non-crystalline InGaZnO4, O atom (neighbours Ga at 1.91 Å (which has 4 O), Ga at 1.98 Å (4 O), Zn at 2.15 Å (4 O), In at 2.20 Å (5 O); 3.62 Å from the defect) at an O vacancy holding one H (charge +1; as H on metal; the missing O was bonded to 1 In, 1 Ga and 2 Zn; nearest metals Ga at 1.9 Å, Zn at 2.3 Å, Zn at 2.4 Å, In at 2.5 Å and Zn at 3.2 Å) by r²SCAN ΔSCF (remark: not checked against measurements; a learned potential made the glass; without the cell's charged background, about 0.2 eV higher per unit of positive charge) -> O 1s core-level shift (CLS) from the mean O binding energy in the pristine film 0.97 eV